Calculations on Bi-IV (+1% biaxial strain parallel to (100)) with DFT-PBEsol yield a N(E) within ~0.2 eV of EF of 0.567 states/eV per atom and a mean in-plane stress (negative in compression) of 0.667 GPa. With DFT (r2SCAN), we obtain for TiSbSe2Te2 (Pm) a N(E) within ~0.2 eV of EF of 0.360 states/eV per atom. With DFT-PBEsol, we obtain for tetragonal SeMoO6 (P4/mmm, No. 123) a N(E) within ~0.2 eV of EF of 0.525 states/eV per atom. With DFT-PBE, we obtain for orthorhombic PbSiCSn (Pmm2, No. 25) a N(E) within ~0.2 eV of EF of 0.259 states/eV per atom and a Fermi-surface average of vF of 8.672 10⁵ m/s.